DFT results

Formula  Theory  Distance to the nearest Au atom at the step's foot [Å]  Adatom Bader charge at the step's foot [e]  Hirshfeld local magnetic moment magnitude at the bottom of the step [μ_B]
single Co adatom at a triangular-microfacet step edge (B step) on the (111) face of Au  r²SCAN+rVV10  2.49  0.57  2.14